Computed values

## NbVO5 [P21/m]
rev-vdW-DF2 results
mixing enthalpy with respect to P21/m V₂O₅ and P21/m Nb₂O₅: 33.01 meV per atom

## Nb3VO10 [Pm]
rev-vdW-DF2 results
mixing enthalpy with respect to P21/m V₂O₅ and P21/m Nb₂O₅: 26.37 meV per atom